Calculated properties

r²SCAN+SOC gives HfZr2TiSi4 (Pm) an electronic density of states near the Fermi level (within about 0.4 eV) of 0.308 states/eV per atom.

r²SCAN+D3(BJ) gives Hf6Al2CN (C2/m) an electronic density of states near the Fermi level (within about 0.4 eV) of 0.485 states/eV per atom.

optB88-vdW gives Mo incorporated on the Nb sublattice in δ-NbNi3 (1 out of 8) an electronic density of states near the Fermi level (within about 0.4 eV) of 0.682 states/eV per atom.

DFT-PBEsol predicts that Li incorporated on the Pd sublattice in PdNiSi2 (Pmc21) (dopant: Li, 25%) has an electronic density of states near the Fermi level (within about 0.4 eV) of 0.283 states/eV per atom.

DFT-PBE predicts that a neutral Ge-on-Sn antisite (site 3 of 4) in Ge2Sn (P3m1) (36-atom cell) has an electronic density of states near the Fermi level (within about 0.4 eV) of 0.133 states/eV per atom.

DFT-PBE predicts that a neutral B-site vacancy in BC2As (Pmm2) (+1% biaxial strain in the (100) plane, 32-atom supercell) has an electronic density of states near the Fermi level (within about 0.4 eV) of 0.114 states/eV per atom.

DFT-PBEsol gives NiIn2 (I4/mcm) an electronic density of states near the Fermi level (within about 0.4 eV) of 0.516 states/eV per atom.

DFT-PBE predicts that Ta4Nb2CN5 (Pm) has an electronic density of states near the Fermi level (within about 0.4 eV) of 0.142 states/eV per atom.

DFT-PBE predicts that Ni substituting for Si (next to 2 Si and 4 Ti) in Ti3WSi8 (C2) (1 in 24) has an electronic density of states near the Fermi level (within about 0.4 eV) of 0.342 states/eV per atom.

DFT-PBE gives a neutral Ti-site vacancy (next to 2 Pt and 6 Si) in Ti4Pt3NiSi8 (Pm) (32 atoms/cell) an electronic density of states near the Fermi level (within about 0.4 eV) of 0.585 states/eV per atom.

DFT (LDA) predicts that Mo3VS6Te2 (P3m1) has an electronic density of states near the Fermi level (within about 0.4 eV) of 0.253 states/eV per atom, a degree of spin polarisation around EF of -16.80 % and a largest single-site spin moment (m_max) of 0.804 Bohr magnetons.

DFT-r2SCAN predicts that InVP2Br2 (P-6m2) has an electronic density of states near the Fermi level (within about 0.4 eV) of 0.527 states/eV per atom.

DFT-r2SCAN gives zinc silicon diarsenide (R3m) an electronic density of states near the Fermi level (within about 0.4 eV) of 0.125 states/eV per atom.

DFT-r2SCAN predicts that K2WCl6 (Fm-3m) has an electronic density of states near the Fermi level (within about 0.4 eV) of 0.803 states/eV per atom and a highest zone-center phonon frequency of the computed cell of 359.8 cm^-1.

TPSS gives B19 MgCd (remark: doubtful) an electronic density of states near the Fermi level (within about 0.4 eV) of 0.286 states/eV per atom.

rVV10 gives Mo3ReTe8 (Pmm2) an electronic density of states near the Fermi level (within about 0.4 eV) of 0.257 states/eV per atom.